Computed values

At the r²SCAN-L level, Ca6AlFeO2 (calcium aluminum iron oxide) (Fm-3m) shows a computed band-gap energy of 0.00 eV. According to DFT-PBEsol, Cu2HgSnS4 (I-42m) has a length of lattice vector a of 5.538 Å and a unit-cell parameter c of 10.86 Å. When Cu2HgSnS4 (I-42m) is measured, a = 5.566, c = 10.88 Å (stannite, 300 K). At the TM level, NbMo3 intermetallic (P4/mmm) shows a D(E) averaged from about 0.4 eV below to about 0.4 eV above EF of 0.536 states/eV per atom. According to hybrid DFT (HSE06), the (001) surface of LiRuO3 (Pnma) (10.0 Å film) (remark: doubtful: it includes the strain energy of another functional's geometry) has a surface energy σ of 0.35 J/m^2. According to PET-OMat-S (machine-learned potential), a neutral Sr vacancy in SrPt4Ge2 (strontium platinum germanide) (P4_2/mnm) (28-atom simulation cell, with respect to the elemental phases) has a defect formation energy of 2.80 eV. According to SCAN+rVV10, the (10-10) surface plane of YbAuSb (ytterbium gold antimonide) (P6_3mc) (16.1 Å slab) has a D(E) averaged from about 0.2 eV below to about 0.2 eV above EF of 0.155 states/eV per atom. According to r²SCAN+D3(BJ)-ATM, a neutral native Bi interstitial in La5Rh2Bi intermetallic (Fmmm) (32-atom simulation cell, with respect to the elemental phases) has a defect formation energy of -0.84 eV. At the DFT (r2SCAN) level, BeCd4S5 (beryllium cadmium sulfide) (I-4) shows an average volume per atom of 22.7 Å^3/atom. According to DFT (r2SCAN), the (11-20) surface of InGaAsSb (P3m1) (8.6 Å film) has an EA of 3.81 eV. At the optB88-vdW level, a S substitutional on Se in TiSe (titanium selenide) (P-6m2) (substituted fraction x = 1/18) shows a D(E) averaged from about 0.4 eV below to about 0.4 eV above EF of 0.424 states/eV per atom. According to DFT (r2SCAN), the (100) surface plane of InAlAsSb (Pmmn) (22.5 Å slab) (remark: doubtful) has a D(E) averaged from about 0.2 eV below to about 0.2 eV above EF of 0.334 states/eV per atom. According to PET-MAD-S 1.6 (machine-learned potential), Sc2In2S (scandium indium sulfide) (R-3m) has a c44 of 13.79 GPa, a ν (Hill average) of 0.330, an isotropic aggregate VP of 4.315 km s⁻¹, a transverse elastic wave velocity in the polycrystal of 2.173 km s⁻¹ and a Debye temperature from elastic constants of 257.6 K. According to N12, the (11-20) surface of CaHgI2 (R-3m) (11.0 Å film) (remark: doubtful: it includes the strain energy of another functional's geometry) has a surface energy σ of 0.12 J/m^2. According to DFT (r2SCAN), a Gd substitutional on In in InGaO3 II (substituted fraction x = 1/6) has a total magnetic moment per cell of 7 μB and a largest local spin magnetic moment μ_spin of 6.915 μB. According to hybrid DFT (HSE06), CaAg4ZnGa2 intermetallic (R-3m) (remark: doubtful: it includes the strain energy of another functional's geometry) has a ΔHf of -0.12 eV per atom. At the PET-OMat-S+D3(BJ) (machine-learned potential) level, Cd2Si2SbPAs2 (C2) shows a Hill shear modulus of 31.25 GPa, an aggregate Young's modulus Y (VRH) of 80.66 GPa, a maximum zone-centre phonon frequency ω_max of the modelled cell of 457.8 cm-1, an enthalpy of mixing ΔH_mix from the I212121 end members CdSiPAs and CdSiSbAs of -1.204 meV/atom, a ν (Hill average) of 0.290 and an isotropic aggregate VP of 4.616 km s⁻¹. At the DFT-PBEsol level, a Ru substitutional on Cu in Sr2CuO3 (strontium copper oxide) (Immm) (substituted fraction x = 1/5) (remark: doubtful: two programs disagree under PBEsol) shows a D(E) averaged from about 0.4 eV below to about 0.4 eV above EF of 0.217 states/eV per atom, a spin polarization near EF of -34.74 %, a total magnetic moment per cell of 2.999 μB and a largest local spin magnetic moment μ_spin of 1.456 μB. At the DFT-PBEsol level, HfNi2Cu intermetallic (I4/mmm) (remark: without LO-TO splitting) shows a highest phonon wavenumber at q = 0 (without LO–TO splitting) of 218 cm-1. At the HISS level, the (11-20) surface plane of SrCaNI (R-3m) (5.8 Å slab) shows an E_vac − E_VBM of 3.60 eV. At the DFT (r2SCAN) level, a neutral Pt vacancy in BaPtSn3 intermetallic (I4mm) (25-atom simulation cell, with respect to the elemental phases) shows a defect formation energy of 2.23 eV. According to N12, a neutral Au vacancy (site 2 of 3) in NiAu5Cu6 intermetallic (Cmmm) (36 atoms per supercell) has a D(E) averaged from about 0.4 eV below to about 0.4 eV above EF of 0.351 states/eV per atom. At the r²SCAN+rVV10 level, a Ni substitutional on Co in CaCoGa4 intermetallic (P2_1/m) (substituted fraction x = 1/4) shows a substitution energy of -0.75 eV. According to HISS, a neutral Ti vacancy (11-fold site) in Ti6AlAs2 (titanium aluminum arsenide) (P31m) (27 atoms per supercell) (remark: doubtful: a label or description may not fit the structure that was computed) has a D(E) averaged from about 0.4 eV below to about 0.4 eV above EF of 0.476 states/eV per atom. According to MS-PBEl, Y4ScSe7 (yttrium scandium selenide) (Cm) has a D(E) averaged from about 0.4 eV below to about 0.4 eV above EF of 0.205 states/eV per atom. According to PET-OMat-S+D3(BJ) (machine-learned potential), a neutral S vacancy (3-fold site) in Cs2CaCd2S4 (C2/m) (36-atom cell, from the pure elements) has a defect formation energy of 2.52 eV. At the mBEEF level, a neutral B interstitial in Pd2CuIn (P4/mmm) (32-atom cell) shows a D(E) averaged from about 0.4 eV below to about 0.4 eV above EF of 0.289 states/eV per atom. At the DFT-PBEsol level, a neutral As vacancy (site 1 of 6) in InAl3PAs3 (P3m1) (48-atom simulation cell, with respect to the elemental phases) (remark: doubtful) shows a defect formation energy of 3.15 eV. At the v2-sregTM level, C substituting for N (next to 3 Hf and 3 Zr) in Hf2ZrN2 (R3m) (1 in 14) shows a D(E) averaged from about 0.4 eV below to about 0.4 eV above EF of 0.418 states/eV per atom. At the DFT (r2SCAN) level, the (100) surface plane of Mg3Rh2Zn4 intermetallic (C2/m) (8.3 Å slab) shows a surface energy σ of 1.49 J/m^2. According to hybrid DFT (HSE06), the (001) surface plane of Au3GaSn intermetallic (P2_1/m) (8.6 Å slab) has a computed band-gap energy of 0.00 eV. According to r²SCAN+rVV10, a Fe substitutional on W in orthorhombic WP2 (substituted fraction x = 1/12) (remark: doubtful: it includes the strain energy of another functional's geometry) has a substitution energy of 1.32 eV. According to hybrid DFT (HSE06), the (110) surface plane of TiCoNiZn intermetallic (F-43m) (10.2 Å slab) (remark: doubtful: it includes the strain energy of another functional's geometry) has a surface energy σ of 2.00 J/m^2.